Calculated properties

According to RPBE ΔSCF on r2SCAN+rVV10 geometries, a surface W atom (bonded to 10 W, and to 2 C of the adsorbate; level with the adsorbate-free surface's top heavy atom) beside intact adsorbed W(CO)6 on clean W(110) (θ = 0.88 nm⁻²) (remark: its lab check passed, but had no case like this; partly dissociated, with a bond stretched by over 18%; at best metastable, as a reacted form is lower) has a BE(W 4f7/2) relative to the Fermi edge with single-line experimental calibration of 31.08 eV and a XPS chemical shift of W 4f7/2 from the substrate component of -0.31 eV.